According to rigid-ion Morse (force field), K2NiF4-type Ca$_{2}$SiO$_{4}$ (#139) (remark: without LO-TO splitting) has a highest optical phonon frequency at Γ of 844 cm-1.

At the r²SCAN level, tetragonal As3 Ga1 N4 (#115) shows a volume of 13.9 Å3/atom.